ωB97M-V/SMD//B3LYP-D4 predicts that the second intermediate in the aqueous cleavage of the Si-Ge bond of SiH(GeH3)(OH)-GeH3 (a cluster model of SiGe) by HF2⁻ with NH4⁺ (3 further explicit waters, etchant at 1 mol/L, its parts already together, associative path; at this point: with the bond broken and a new group on the center) has a central Si atomic charge (IAO) of 1.29 e, an IAO charge on the leaving Ge of -0.33 e and a Wiberg bond order of the new Si–F bond of 0.60.

ωB97M-V/SMD//B3LYP-D4 gives the fourth transition structure for aqueous-phase cleavage of Si-Sn in SiH$_{2}$(OH)-SnH$_{3}$ by HF$_{2}$⁻ ion, as a cluster model of SiGeSn (3 further explicit waters, etchant at 1 mol/L, associative path; at this point: H transfer) a central Si atomic charge (IAO) of 1.46 e and an IAO charge on the leaving Sn of -0.18 e.

ωB97M-V/SMD//B3LYP-D4 gives the second intermediate in the aqueous cleavage of the Si-Ge bond of SiH(OH)2-GeH3 (a cluster model of SiGe) by HF2⁻ with NH4⁺ (3 further explicit waters, etchant at 1 mol/L, its parts already together, associative path; at this point: with the bond broken and a new group on the center) a central Si atomic charge (IAO) of 1.73 e, an IAO charge on the leaving Ge of -0.33 e and a Wiberg bond order of the new Si–F bond of 0.61.

ωB97M-V/SMD//B3LYP-D4 predicts that the second intermediate in the aqueous cleavage of the Si-Si bond of Si(OH)3-Si(SiH3)(GeH3)2 (a cluster model of SiGe) by OH⁻ (3 further explicit waters, etchant at 1 mol/L, associative path; at this point: with the bond broken and a new group on the center) has a central Si atomic charge (IAO) of 1.93 e and an IAO charge on the leaving Si of -0.42 e.